α-quartz SiO2 [P3221], interstitial Li, net spin 1 μB at charge 0 and 0 μB at charge -1 / HISS + one-dimensional multiphonon theory with HSE06 coupling (remark: one charge is never the lowest (negative U); one vibration describes it poorly; such values missed their lab check badly, and real capture can be far faster) / direct non-radiative multiphonon capture cross-section for electrons at 300 K, defect initially in charge state 0: 1e-19 cm²
AlI₃ on the Al-terminated (110) surface of Al₃Ti / r2SCAN+rVV10//rev-vdW-DF2 (remark: the same calculation in rev-vdW-DF2 missed its lab check; some starts fell apart, so it may be short-lived) / ΔE_ads (negative for stable adsorption): -2.47 eV / formation energy relative to Al(s), HI(g) and H₂(g): -5.31 eV
ZrSiO₄ in the amorphous state, reaction Zr-O + H2O → Zr-OH + H-O of one molecule with one Zr-O bond, single 2.07 Å bond picked for low TS energy, attacked Zr 5-fold coordinated by O, leaving O 3-fold coordinated by Zr with its other bonds at 99° and 155° to this one / PBE0-D3(BJ) on r2SCAN+rVV10 geometries (remark: not checked against measurements; a learned potential made the glass; other bonds change too; the search is unsure in glasses with a metal) / insertion energy of the intact molecule from the gas phase to a site beside the bond in the empty glass: -1.28 eV
gaseous Te(OMe), name: methoxotellurium / ωB97M-V//ωB97X-D3(BJ) (remark: not checked against measurements) / IP_vert: 8.47 eV / adiabatic IE: 8.35 eV / vertical electron affinity (VEA): 1.69 eV / adiabatic electron affinity: 1.86 eV / VDE of the anion: 1.93 eV
AlN(0001), with NH2 on three in four of the top Al atoms and NH3 on the rest, dichlorobis(cyclopentadienyl)hafnium adsorbed, 1.00 nm² cell / optB88-vdW//r2SCAN+rVV10 (remark: not checked against measurements; the polar slab has an unscreened field) / molecular E_ads, negative for exothermic adsorption: -0.87 eV
InP [F4̄3m, No. 216], coherent twin boundary on (111), rotational twin, periodic images 34 Å apart / TASK on r2SCAN geometries (remark: not checked against measurements; a shift away from the gap comes only from the repetition) / calculated narrowing of the energy gap Eg: -0.006 eV / valence band maximum relative to that of the perfect crystal: 0.005 eV / conduction band offset relative to the perfect crystal (positive upward): 0.011 eV
bare Mo(110), C atom (in C4H10Ga; bonded to 3 H and C; C-C 1.53 Å) of reacted GaEt3 (split into C4H10Ga (on Mo) and C2H5 (on Mo)), coverage 0.89 per nm² / r2SCAN+rVV10 (remark: other products may be lower) / bond length d(C-H): 1.09 angstrom / height z (z = 0 at the top heavy atom of the adsorbate-free surface): 4.2 angstrom
all-amorphous SiO₂-on-InGaZnO₄ stack, O atom (bonded to 1 Si at 1.60 Å and 1 In at 2.07 Å with an angle of 131°; 5.4 Å from the defect's centre; 0.1 Å into the amorphous InGaZnO4 from the interface) at an O vacancy with added N (charge -1; 0.9 Å into the amorphous InGaZnO4 from the interface) in a stack / PBEsol ΔSCF on HSE06 geometries (remark: atoms' shifts narrowly missed their lab check; one small model of the interface) / core-level shift (CLS) of O 1s from its mean binding energy inside the pristine (defect-free) amorphous InGaZnO₄: -0.20 eV / O 1s binding energy shift due to initial-state effects, relative to the line averaged over the interior of the amorphous InGaZnO₄ before the defect is introduced: -1.02 eV / ΔBE(O 1s), final-state component, w.r.t. avg. BE inside defect-free a-InGaZnO₄: 0.82 eV
gaseous trimethylbismuth (BiMe3), Bi atom (bonded to 3 C), free gas-phase molecule / PBEsol ΔSCF on r2SCAN+rVV10 geometries (remark: its lab check passed, but lacked some of these elements; its calibration, in a metal, may not carry over) / EB(Bi 4f7/2) (E_vac = 0, calibrated to one experimental line): 163.43 eV
clean RuAl(110) slab, surface Ru atom (bonded to H, 6 Al and 4 Ru; level with the adsorbate-free surface's top heavy atom; one of 2 alike) beside reacted PH3 (split into HP (on Ru) and 2 × H (on Ru)), at a coverage of 1.00/nm² / PBEsol ΔSCF on r2SCAN+rVV10 geometries (remark: its lab check passed, but had no case like this; other products may be lower) / Ru 3d5/2 CLS relative to the substrate component: -0.06 eV
aqueous conversion of [Ga(C4H3O6)(H2O)3] (octahedral, singlet, ligand bound by 1 alcohol O and 2 carboxyl O, protonated at alcohol O) to [Ga(C4H4O6)(OH)(H2O)3] (octahedral, singlet, ligand bound by 1 alcohol O and 1 carboxyl O, protonated at alcohol O and carboxyl O), balanced by liquid water; ligand, in any protonation state: L-tartrate / ωB97M-V/SMD//B3LYP-D4 with 12 explicit outer waters and a learned potential's vibrations (remark: not checked against measurements; unsure by about 10 kJ/mol) / standard-state Gibbs free energy change (25 °C): 0.0 kJ mol⁻¹
Si–Si bond breaking by HCl attack on Si(SiH₃)₂(OH)-SiH₃ in water (cluster model for Si), extra explicit H2O: 3, etchant: 1 mol/L, preassociated, pathway: direct, no adduct / ωB97M-V/C-PCM//B3LYP-D4 (remark: this method missed its lab check; the change with temperature is unreliable) / log10 of the pseudo-first-order Eyring rate constant per bond in s⁻¹ at 80 °C and 1 mol/L preassociated etchant: -8.1